Task: estimate the PBEsol result for YPd2Al3 (P6/mmm).
Answer: electronic density of states near the Fermi level (within about 0.2 eV) 0.422 states/eV per atom, Voigt–Reuss–Hill shear modulus 70.14 GPa, Young's modulus (Voigt–Reuss–Hill average) 177.0 GPa, c11 201.4 GPa, c12 70.49 GPa and c13 80.58 GPa

Q: What does AM05 give for Pd3AuSn2 (No. 164)?
A: The electronic density of states near the Fermi level (within about 0.2 eV) is 0.365 states/eV per atom.

Task: estimate the PBEsol result for Ti2CuB2 (No. 65).
Answer: electronic density of states near the Fermi level (within about 0.2 eV) 0.405 states/eV per atom, Voigt–Reuss–Hill shear modulus 150.9 GPa, Young's modulus (Voigt–Reuss–Hill average) 361.6 GPa, Poisson's ratio (Voigt–Reuss–Hill average) 0.198, longitudinal wave velocity of the polycrystalline aggregate 8.400 km/s and aggregate shear-wave velocity VS 5.153 km/s

Q: What does PBEsol+SOC give for Y2ZnIn (No. 123) (+2.4% [001] uniaxial strain, lateral dimensions fixed)?
A: The electronic density of states near the Fermi level (within about 0.2 eV) is 0.765 states/eV per atom and the average electron speed at the Fermi level is 3.182 10⁵ m/s.

Q: What does r2SCAN give for Ta3ZrC4 (No. 47)?
A: The electronic density of states near the Fermi level (within about 0.2 eV) is 0.309 states/eV per atom.

Task: estimate the HSE06 result for ordered Sn0.5Ge0.5 (No. 186) (+0.5% axial strain in the [0001] direction).
Answer: electronic density of states near the Fermi level (within about 0.2 eV) 0.007 states/eV per atom

Task: estimate the optB88-vdW result for HgCu4 (No. 87) (+1% axial strain in the [110] direction).
Answer: electronic density of states near the Fermi level (within about 0.2 eV) 0.273 states/eV per atom

Q: What does PBEsol give for HfTaB4 (No. 71)?
A: The electronic density of states near the Fermi level (within about 0.2 eV) is 0.218 states/eV per atom, the Voigt–Reuss–Hill shear modulus is 237.8 GPa, the Young's modulus (Voigt–Reuss–Hill average) is 560.3 GPa, the directionally averaged bare plasma frequency is 7.143 eV, the orientationally averaged ρλ figure of merit is 9.205 10⁻¹⁶ Ω m² and the Poisson's ratio (Voigt–Reuss–Hill average) is 0.178.

Task: estimate the LDA result for BaCd5 (No. 191) (at the lattice parameters of BaAg5) (remark: doubtful).
Answer: electronic density of states near the Fermi level (within about 0.2 eV) 0.347 states/eV per atom

Q: What does LDA give for Cr3Bi2 (R-3m)?
A: The electronic density of states near the Fermi level (within about 0.2 eV) is 0.626 states/eV per atom.

Task: estimate the LAK result for Pd4Se (No. 114) (+3.6% [001] uniaxial strain, lateral dimensions fixed).
Answer: electronic density of states near the Fermi level (within about 0.2 eV) 0.484 states/eV per atom

Task: estimate the r2SCAN result for Sc2SiSe (No. 166).
Answer: electronic density of states near the Fermi level (within about 0.2 eV) 0.182 states/eV per atom and average electron speed at the Fermi level 5.540 10⁵ m/s

Task: estimate the r²SCAN+SOC result for Al5N2As2Sb (No. 160) (remark: doubtful).
Answer: electronic density of states near the Fermi level (within about 0.2 eV) 0.062 states/eV per atom

Q: What does HSE06 give for Ta2Cu (P21/m)?
A: The electronic density of states near the Fermi level (within about 0.2 eV) is 0.608 states/eV per atom.

Task: estimate the PBEsol result for NbAuAl (No. 194).
Answer: electronic density of states near the Fermi level (within about 0.2 eV) 0.667 states/eV per atom, Voigt–Reuss–Hill shear modulus 77.10 GPa, Young's modulus (Voigt–Reuss–Hill average) 201.3 GPa, c11 290.0 GPa, c12 143.2 GPa and c13 114.4 GPa

Task: estimate the rev-vdW-DF2 result for ordered In1.5Al0.5Se3 (No. 146) (-1.5% biaxial strain parallel to (0001)).
Answer: electronic density of states near the Fermi level (within about 0.2 eV) 0.111 states/eV per atom

Q: What does PBEsol give for ordered Sn0.75Ge0.25 (No. 225) (remark: doubtful: the k-mesh, or the interpolation on it, may be too coarse)?
A: The electronic density of states near the Fermi level (within about 0.2 eV) is 0.512 states/eV per atom and the average electron speed at the Fermi level is 12.63 10⁵ m/s.

Task: estimate the rMS-RPBEl result for ZnPb2Se3 (No. 164).
Answer: electronic density of states near the Fermi level (within about 0.2 eV) 0.015 states/eV per atom

Task: estimate the LDA (VWN) result for NiBi2 (C2/m).
Answer: electronic density of states near the Fermi level (within about 0.2 eV) 0.482 states/eV per atom

Q: What does HSE06 give for IrPtAl2 (No. 225)?
A: The electronic density of states near the Fermi level (within about 0.2 eV) is 0.501 states/eV per atom and the average electron speed at the Fermi level is 5.956 10⁵ m/s.

Q: What does LDA give for TiAl3-type Pd3In (No. 139) (+1% biaxial strain parallel to (110))?
A: The electronic density of states near the Fermi level (within about 0.2 eV) is 0.448 states/eV per atom, the average electron speed at the Fermi level is 5.913 10⁵ m/s, the strain-induced change in total energy is 2.210 meV atom⁻¹ and the mean in-plane normal stress in the tension-positive convention is 2.324 GPa.

Q: What does HSEsol give for TiNbN2 (No. 141)?
A: The electronic density of states near the Fermi level (within about 0.2 eV) is 0.364 states/eV per atom.

Q: What does r²SCAN+D3(BJ) give for PdNb2S4Se2 (No. 12) (+1% axial strain in the [010] direction)?
A: The electronic density of states near the Fermi level (within about 0.2 eV) is 0.168 states/eV per atom, the strain-induced change in total energy is 0.978 meV atom⁻¹ and the uniaxial stress (tension positive) is 1.502 GPa.

Q: What does BLYP give for Ru7Pt (Fmm2)?
A: The electronic density of states near the Fermi level (within about 0.2 eV) is 0.904 states/eV per atom.